First-principles data

[HISS] N substituting for O near the interface of Al₂O₃ on Al₀.₂₅Ga₀.₇₅N(0001), depth 4.7 Å in a-Al₂O₃ from interface 1 with the Ga face (0001) of Al₀.₂₅Ga₀.₇₅N, site with 3 Al neighbours (remark: one site in one model; a metastable level in HSE06; includes a wider rearrangement of the stack; the same calculation in HSE06 missed its lab check): thermodynamic charge transition level ε(+2/+1) referenced to the Al₀.₂₅Ga₀.₇₅N valence band maximum = 1.98 eV, thermodynamic charge transition level ε(+1/0) referenced to the Al₀.₂₅Ga₀.₇₅N valence band maximum = 0.89 eV
[DFT (r2SCAN)] aluminium nitride (P6₃mc, hexagonal), substitutional C on the N site at a pure-edge threading dislocation (b = a), Burgers vector 1/3⟨11-20⟩, line along [0001], glide plane (1-100), core structure: 4 ring, one defect per 10.0 Å of line (remark: this method missed its lab check in Si): defect–dislocation interaction energy, attraction counted as positive, Fermi energy 0.56 eV above the valence band edge = 3.00 eV, defect–dislocation interaction energy, attraction counted as positive, Fermi energy 3.09 eV above the valence band edge = 1.97 eV
[rev-vdW-DF2] N₂ adsorbed on the Ru(0001) surface precovered with 9.8 × 10^14 O atoms/cm², simulation cell of 1.02 nm² in the surface plane (remark: this method missed its lab check on clean surfaces): E_ads (negative if bound) = -0.56 eV, change in adsorbate binding energy from the clean surface (positive = weakened, negative = strengthened) = 0.18 eV
[ωB97M-V/SMD//B3LYP-D4] In-As bond breaking by H₂SO₄(aq) in InAs modeled as an In(OH)₂(H₂O)-AsH₂ cluster, route starting with metal binding of the new group, in 1 M pre-associated etchant with 3 extra explicit solvent waters (remark: this method missed its lab check; includes the metal's uptake of water; the metal may hold too few waters): Gibbs free energy of TS3 (In-As bond cleavage) relative to the separated reactants at 25 °C = -33.4 kJ mol⁻¹, product-complex free energy at 25 °C, referenced to the free reactants = -63.4 kJ mol⁻¹
[optB86b-vdW on r2SCAN geometries] hafnium diboride (P6/mmm, hexagonal), Rh on the B site, chemical-potential range limited by precipitation of the pure elements or by vacancies forming spontaneously, without other compounds as competing phases (remark: not checked against measurements; may not be converged with the cell's size): solution energy of Rh under Hf-rich conditions, relative to bulk Rh = 2.89 eV, solution energy of Rh under B-rich conditions, relative to bulk Rh = 4.45 eV
[r2SCAN on r2SCAN+rVV10 geometries] borosilicate glass with an atomic ratio B:Si = 4:15 (modeled as Si₃₀B₈O₇₂), one NH3 molecule, at one cell's bottleneck, in a ring of 8 Si, 2 B and 10 O atoms, centred 2.02 Å from the nearest atom of the undisturbed glass, closest contact H to O 2.28 Å (remark: not checked against measurements; the glass is a bond-switching model): bottleneck energy of the easiest permeation path through the glass, relative to the permeant in vacuum = 0.14 eV, bottleneck energy of the easiest diffusion path through the glass, relative to the most stable site = 0.97 eV
[optB88-vdW//rev-vdW-DF2] step Si₃H₈* → SiH₃SiHSiH₃* + H* on Cp-precovered CoSi(100) (Co/Si termination, 1.9 Cp nm⁻²), simulation cell of 1.56 nm² in the surface plane (remark: the same calculation in rev-vdW-DF2 missed its lab check on clean surfaces' barriers): reverse barrier referenced to the products adsorbed separately = 0.74 eV, TS energy vs. gas-phase reactant = -2.50 eV
[r2SCAN+rVV10//rev-vdW-DF2] reaction Mo((CH3)3CN)2(N(CH3)2)2* → Mo((CH3)3CN)2(CH3NCH2)(N(CH3)2)* + H* on Si-terminated tetragonal MoSi2(112) precovered with 1.8 (CH3)3CN per nm², simulation cell of 1.65 nm² in the surface plane (remark: the same calculation in rev-vdW-DF2 missed its lab check on clean surfaces' barriers; the surface itself rearranges; the barrier may be far too high, as the path may not begin at the reactant's lowest pose; only an estimate, as no saddle converged): forward barrier Ea,fwd, referenced to the adsorbed reactant = 0.92 eV